Simulation summary

AlGaTe2, sheet; SCAN (remark: doubtful: it includes the strain energy of another functional's geometry); energy of mixing from AlTe and GaTe as such sheets -19.74 meV/atom